{"formula": "NbCrO4", "sg": "Pbcn", "xc": "r2SCAN+U", "volume magnetization μ0M [T]": 0.54}
{"formula": "PuBa2RbI8", "sg": "P2/m", "xc": "r2SCAN+U", "volume magnetization μ0M [T]": 0.092}